First-principles data

Pd on Hf's site in monoclinic HfO2 (P21/c) (charge -1, spin 1/2, about C1 symmetry, nucleus: Hf with 7 O at 1.99 to 2.30 Å, 3.92 Å from the atom with the most spin) was studied in PBEsol on HSE06 geometries, where its net spin on the atom (in its Voronoi cell) equals 0.012 electrons.